Simulation summary

crystal; symmetry; system; theory; result
BaGa3In; I4mm; on the lattice of BaGa3Al; PET-OMAD-S (machine-learned potential); lowest optical phonon at the zone centre (negative if imaginary) 18.16 cm⁻¹
Ga3Al2N4P; Cm, monoclinic; -; PET-OMat-S (machine-learned potential); formation energy -0.72 eV/atom
Ti4Cu3Hg; I4/mmm, tetragonal; -; MACE-MPA-0 (machine-learned potential); formation energy 0.00 eV/atom
Y3Au2Ag; P4/mmm, tetragonal; -; HSE06; density of states within about 0.2 eV of the Fermi level 0.502 states/eV per atom